Calculated properties

[r²SCAN] Tl3Mn2F7 (I4/mmm), (001) surface: IP = 4.2 eV
[HSE] BeGeP₂ (I4̄2d), carriers: holes: smallest principal hole effective mass (HSE06) = 0.43 m_e, HSE06-calculated hole mass mh along the highest-mass direction = 0.47 m_e, assured HSE06 hole DOS effective mass = 0.63 m_e, p-type Fermi surface complexity factor calculated with the HSE06 hybrid functional = 1.7, assured hole Fermi surface complexity factor (HSE06) = 1.7, minimum same-k energy spacing between the topmost valence band and the next near the valence band maximum in HSE06 = 0.02 eV
[r2SCAN+U] NiPr₂BaO₅ (Immm): bulk elastic modulus = 128 GPa
[isotropic Eliashberg theory in PBEsol] Pd₄CaP₂ (P4₂/mnm): superconducting Tc within the isotropic approximation to Eliashberg theory = 0.8 K
[r²SCAN] GaZn₃Sc₄ (112̄0) (R3̄m): workfunction = 4.0 eV
[HSE06, on the structure from r2SCAN+U, of the electrons alone, at long wavelengths] VMnSbO₆ (Pbcn): birefringence δ = 0.166, refractive index (RI) = 2.234
[vdW-DF3-opt2] CuBa₂Li (P6₃/mmc): density ρ = 3.89 g/cm³, decomposition energy (negative if stable) = 35 meV atom⁻¹, electronic DOS g(EF) = 0.50 per eV per atom
[r2SCAN+rVV10] ThBa₂S₄ (Pbam): volume per atom = 30 Å³/atom
[r2SCAN with independent particles and HSE06's gap, where absorption reaches 1 per μm] Ga8GeO14 (Pmc21) (remark: 0.49 eV above the gap): absorption onset (α = 1 μm⁻¹) = 3.88 eV
[r²SCAN] IrRuSc₂ (211) (Fm3̄m): workfunction = 3.6 eV
[r²SCAN] Cu2ZnSiSe2S2 (C2): high-frequency relative permittivity = 7.48, lowest optical phonon frequency at Γ = 73 cm-1, ω_max(Γ) with LO–TO splitting = 502 cm-1, average frequency ω_avg of the polar lattice vibrations = 182 cm-1
[r2SCAN+rVV10] antiperovskite La3AlN (Pm-3m): formation energy from the elements = -0.9 eV atom⁻¹